[DFT-PBE] CoPtNi in Imm2: volume per atom = 12.6 A^3/atom
[rVV10] Ge4S2SeTe in Pm, neutral vacancy on the selenium sublattice (V_Se), 32-atom cell: average outward relaxation of the first-neighbor shell around the defect = -0.459 Å, largest displacement of a host atom = 0.740 Å
[DFT-PBE] cadmium metaarsenate (CdAs2O6) in P-31m, (11-20) face, 7.3 Å film: ionisation energy = 7.61 eV
[DFT (LDA)] HfSi2N4 in Pm (remark: doubtful: it includes the strain energy of another functional's geometry): formation enthalpy = -1.33 eV atom⁻¹